* bare amorphous InGaZnO4, surface Zn atom (bonded to 3 O, and to N of the adsorbate; 1.2 Å below the adsorbate-free surface's top heavy atom) beside reacted Ti(NMe2)4 (split into C6H18N3Ti (on O and Zn) and C2H6N (on Ga)), coverage 0.86 per nm²: r2SCAN ΔSCF on r2SCAN+rVV10 geometries (remark: its lab check passed, but had no case like this; one small patch, and a learned potential made the glass; other products may be lower) zinc 2p3/2 core-electron binding energy shift (ΔCEBE) from the same level in the substrate 0.30 eV, initial-state contribution to the Zn 2p3/2 core-level shift relative to the substrate peak 0.47 eV, Zn 2p3/2 core-level shift from the substrate line (final-state part only) -0.17 eV
* hydroxylated w-ZnO(0001) with a bridging OH coverage of 5.6 nm⁻², surface Zn atom (bonded to 5 O; 1.0 Å below the adsorbate-free surface's top heavy atom; one of 2 alike) beside the adsorbed product of the step OH* + aniline → NHPh* + H2O, adsorbed at an areal density of 0.92/nm²: PBEsol ΔSCF on r2SCAN+rVV10 geometries (remark: the slab has an unscreened polarization field; the slab's own field lowers the top's lines by roughly 0.2 eV against the substrate's; the product may have lower forms) zinc 2p3/2 core-electron binding energy shift (ΔCEBE) from the same level in the substrate 0.00 eV